First-principles data

crystal & symmetry & system & theory & remark & result \\
\hline
potassium strontium rhodium hydride (KSrRhH6) & F-43m & (110) facet, 8.1 Å film & DFT-r2SCAN & - & ionization potential (IP) 5.14 eV \\
NiSe & R-3m & Sb substituting for Ni, 1 in 14 & optB88-vdW & - & N(E) within ~0.4 eV of EF 0.768 states/eV per atom \\
Ti2CN & P-1 & neutral N on the C site (NC) (site 1 of 2), 24-atom cell & DFT-r2SCAN & - & N(E) within ~0.4 eV of EF 0.330 states/eV per atom \\
intermetallic MnFe6Pt3Ni4 & P4mm & - & r²SCAN+SOC & - & N(E) within ~0.4 eV of EF 0.689 states/eV per atom; max. atomic spin moment ms 3.698 Bohr magnetons; maximum magnitude of the site-projected orbital moment 0.061 Bohr magnetons \\
intermetallic SrPd2Ga & P63/mmc & - & DFT-HSE06 & - & N(E) within ~0.4 eV of EF 0.390 states/eV per atom \\
strontium bismuth fluoride (Sr2BiF2) & I4/mmm & (101) facet, 11.6 Å film & PET-MAD-S 1.6 (machine-learned potential) & - & surface energy γ 0.67 J m⁻² \\
Ti4W4Co4NiPt3 & Immm & - & optPBE-vdW & - & N(E) within ~0.4 eV of EF 0.974 states/eV per atom; mixing enthalpy with respect to Pmmm TiWCoPt and Pmmm TiWCoNi 5.142 meV/atom \\
intermetallic Ce2YCd9 & Immm & - & DFT (LDA) & - & N(E) within ~0.4 eV of EF 1.733 states/eV per atom; spin polarization near the Fermi level 54.09 %; max. atomic spin moment ms 0.766 Bohr magnetons \\
cesium carbide (CsC) & P31m & neutral native C interstitial (C_i), 36-atom cell & DFT-r2SCAN & - & theoretical width of the largest electronic gap close to EF 1.700 eV; theoretical occupied-unoccupied gap 1.700 eV \\
intermetallic SrCaAu2Ga2 & P-3m1 & (11-20) facet, 6.8 Å film & HISS & - & work function Φ 3.40 eV \\
Cd2OSe & I-42d & (110) surface, 3.9 Å film & HISS & - & ionization potential (IP) 6.95 eV \\
intermetallic CrIrNi & P21/m & - & PET-OMat-S (machine-learned potential) & - & min. optical phonon freq. at Γ (imag. as negative) 117.0 cm-1 \\
intermetallic LaAgCuZn3 & P-6m2 & neutral He in an interstitial position (He_i), 36-atom cell, from the pure elements & r²SCAN+SOC & doubtful: it includes the strain energy of another functional's geometry & defect formation enthalpy ΔHf 1.17 eV \\
HfSc8Ge3N3 & Cm & far pair & DFT-PBEsol & doubtful: the reference from which the result counts may be unsound & defect–defect interaction energy (negative if attractive) 0.190 eV \\
rock salt LaAs & - & - & DFT-r2SCAN & - & Γ-point frequency of the computational cell's topmost phonon branch 147.6 cm-1 \\
In4TeS & C2/m & - & DFT-r2SCAN & - & average volume per atom 28.0 Å³ per atom \\
sodium barium nitride (Na16Ba6N) & Im-3m & neutral Ba on the Na site (BaNa) (8-fold site), 46-atom cell & DFT (LDA) & - & N(E) within ~0.4 eV of EF 0.788 states/eV per atom \\
intermetallic Ba2InGa7 & P-4m2 & neutral Ba vacancy (VBa), 30-atom cell & HISS & - & N(E) within ~0.4 eV of EF 0.253 states/eV per atom \\
KNaNbOF5 & P4/nmm & (100) facet, 11.9 Å film & HLE16 & - & theoretical minimum vertical band gap 3.983 eV \\
Cs3Tl2GaO6 & C2/m & - & DFT-r2SCAN & - & average volume per atom 17.1 Å³ per atom \\
ZrS3 & P21/m & Lu substituting for Zr, 1 in 8 & DFT (LDA) & doubtful & total spin moment ms of the cell 0.001 Bohr magnetons; max. atomic spin moment ms 0.000 Bohr magnetons \\
zirconium iron nitride (Zr3FeN) & Cmcm & Co dopant on a Fe site (CoFe), 1 in 6 & GAM & - & N(E) within ~0.4 eV of EF 0.831 states/eV per atom; spin polarization near the Fermi level -17.00 %; total spin moment ms of the cell 5.908 Bohr magnetons \\
InGaS2Se & Cm & (010) surface, 3.8 Å film & DFT-r2SCAN & - & surface energy γ 0.34 J m⁻² \\
intermetallic Mg3Tl2Ga3 & C2/m & - & DFT-r2SCAN & - & N(E) within ~0.4 eV of EF 0.344 states/eV per atom \\